{"formula": "SrMgCuBi2", "sg": "P3m1", "xc": "MACE-MPA-0 (machine-learned potential)", "elastic constant C44 [GPa]": 3.93, "Poisson's ratio (Hill average)": 0.425, "longitudinal speed of sound in a polycrystal [km/s]": 2.699, "transverse speed of sound in a polycrystal [km/s]": 0.973, "elastic Debye temperature [K]": 105.8}
{"formula": "Cd4SSe3", "sg": "Cm", "case": "uniaxially strained by +3% along [010]", "xc": "GGA-PBEsol", "hole mass (harmonic mean over directions) [m_e]": 0.185, "energy relative to the unstrained cell [meV/atom]": 3.187, "uniaxial stress, positive in tension [GPa]": 1.298}
{"formula": "Ir2CoAl3", "sg": "C2/m", "case": "uniaxially strained by -2.4% along [010]", "xc": "GGA-PBE", "density of states within about 0.4 eV of the Fermi level [states/eV per atom]": 0.303, "spin polarisation near the Fermi level [%]": 14.55, "largest spin moment on one atom [μB]": 0.283}
{"formula": "zinc-blende InAs", "sg": "F-43m", "xc": "HSE03", "calculated band gap [eV]": 0.29, "experiment": "band gap = 0.36 eV (sphalerite, at Γ)"}
{"formula": "Li2NbOsS6", "sg": "R3", "xc": "SevenNet-0 (machine-learned potential)", "lowest optical phonon at the zone centre (negative if imaginary) [cm⁻¹]": 67.94}
{"formula": "Cs6O2BrI", "sg": "P4/mmm", "xc": "HSE06@PBE", "calculated band gap [eV]": 1.64}
{"formula": "TmCoGe", "sg": "Pnma", "xc": "GGA-PBE", "lattice constant a [Å]": 6.798, "lattice constant b [Å]": 4.201, "lattice constant c [Å]": 7.134}
{"formula": "MgGe2ZrO5", "sg": "P3m1", "xc": "r2SCAN+rVV10", "remark": "doubtful", "lattice constant c [Å]": 15.27}